Computed values

Q: What does LAK on r²SCAN geometries give for Si (Fd-3m) with Mn on 0.781% of the Si sites (3.9×10²⁰ cm⁻³) (periodic array of neutral dopants, at the undoped r2SCAN lattice, no spin-orbit coupling) (remark: not checked against measurements)?
A: The CB velocity ratio (doped/undoped, corrected for zone folding, at the E_F expected for 1 e⁻ per dopant) is 0.98, the conduction-band unfolding weight at the nominal Fermi energy for one electron per impurity is 93 %, the Mn character of the conduction band at the Fermi level corresponding to one electron per dopant is 7.0 % and the fraction of the conduction band on the replaced host atom prior to doping, at the filling level for one electron per dopant is 0.8 %.

Task: estimate the TASK on r²SCAN geometries result for MgZnO2 (Pmc21) with Cl on 1.56% of the O sites (6.6×10²⁰ cm⁻³) (ordered alloy, periodic array of neutral dopants, site beside 2 Mg and 2 Zn, at the undoped r2SCAN lattice, site symmetry m, no spin-orbit coupling) (remark: not checked against measurements; another form is close in energy, and other methods may prefer it).
Answer: Fermi velocity relative to that of the undoped band, corrected for supercell zone folding 0.99, spectral weight of the band crossing E_F after unfolding 98 %, fraction of the band's weight on chlorine at the Fermi surface 0.8 % and fraction of the band on the replaced host atom prior to doping, at the Fermi surface 1.0 %